Calculated properties

| Compound | Symmetry | System | Method | Result |
|---|---|---|---|---|
| Ca2O6PuRh | P2_1/c, no. 14 | - | r²SCAN+U | main component V_zz of the EFG tensor at Ca -2.49 ×10²¹ V/m²; EFG asymmetry parameter η at the Ca site 0.56; magnitude of the Ca quadrupole coupling constant 2.45 MHz; highest Ca NQR frequency 0.509 MHz; main component V_zz of the EFG tensor at Rh 0.82 ×10²¹ V/m²; EFG asymmetry parameter η at the Rh site 0.65 |
| BiTi | P4/nmm, no. 129 | - | r²SCAN+rVV10 | reflectivity (450 nm) 45 %; reflectivity (550 nm) 46 %; reflectivity (633 nm) 50 %; reflectivity (650 nm) 50 % |
| AcCu3F12Li4 | Im-3, no. 204 | - | r²SCAN | total magnetic moment per atom 0.10 Bohr magnetons per atom |
| GdK3O8P2 | P2_1/m, no. 11 | 155Gd Mössbauer spectrum | r²SCAN | Gd Mössbauer isomer shift with respect to a source in SmPd3 0.60 mm/s; eQV_zz(Gd) -6.26 mm/s; main component V_zz of the EFG tensor at Gd -14.2 ×10²¹ V/m²; EFG asymmetry parameter η at the Gd site 0.04 |
| Hf2RhTi | P4/mmm, no. 123 | - | r²SCAN | partial DOS of Hf 5d states at E_F per eV and Hf atom 0.41; partial DOS of Ti 3d states at E_F per eV and Ti atom 0.36; partial DOS of Rh 4d states at E_F per eV and Rh atom 0.31 |
| Be13Pa | Fm-3c, no. 226 | - | r²SCAN | interband ε_2 at 3 eV 19; interband ε_2 at 5 eV 11 |
| Cu2In2S6Si | Cc, no. 9 | - | r²SCAN shifted to the HSE06 gap | long-wavelength refractive index 2.56; high-frequency dielectric constant 6.57; 589 nm refractive index 2.85; long-wavelength birefringence 0.026; optical birefringence at 589 nm 0.021; E_onset (direct absorption, α = 1/μm) 1.86 eV |
| Ca4CeNp3N8 | R-3m | - | r²SCAN | magnitude of the Ce spin magnetic moment with spin-orbit coupling 0.28 μB; magnitude of the Np spin magnetic moment with spin-orbit coupling 2.44 μB; net spin moment with SOC 8.57 μB per formula unit |
| LuNiRbS3 | P2_1/m, no. 11 | - | HSE06 | computed minimum direct band gap 1.85 eV |
| Na2PuSbSe4 | P2/m, no. 10 | - | r²SCAN+rVV10 shifted to the HSE06 gap | n(589 nm) nearly ⊥ ab 2.86; index of refraction along b at a wavelength of 589 nm 3.32; index of refraction at 7° to the a-axis for a wavelength of 589 nm 3.24 |
| CoV | Pm-3m, no. 221 | - | r²SCAN with spin–orbit coupling | magnetization due to electron spin 0.95 T |
| As2MgPd6 | C2/m, no. 12 | - | r²SCAN | partial DOS of Pd 4d states at E_F per eV and Pd atom 0.26; partial DOS of As 4s states at E_F per eV and As atom 0.069; partial DOS of As 4p states at E_F per eV and As atom 0.40 |
| BaNi2Ir | R-3m | - | r²SCAN | formation energy -0.13 eV/atom |
| Al2La3Zn4 | C2/m, no. 12 | - | r²SCAN | single-crystal elastic constant C44 42.6 GPa; single-crystal elastic constant C55 25.2 GPa; single-crystal elastic constant C66 43.3 GPa; single-crystal elastic constant C15 -4.2 GPa; single-crystal elastic constant C25 3.3 GPa; single-crystal elastic constant C35 -12.3 GPa |
| Cd2GeTe4 | I-4, no. 82 | - | r²SCAN+rVV10 | energy above the convex hull 5 meV atom⁻¹; cohesive energy E_c 2.70 eV/atom; density 5.84 g/cm3; ΔH_f (incl. SOC) -0.304 eV/atom |
| Rb3TiBr6 | P21/c | - | r²SCAN+U+rVV10 | electron band mass 30.00 m_e |